ordered AlP0.25As0.5Sb0.25 (I-42m, No. 121) by PET-OMat-S (machine-learned potential) (remark: without LO-TO splitting) → top optical phonon 395 cm⁻¹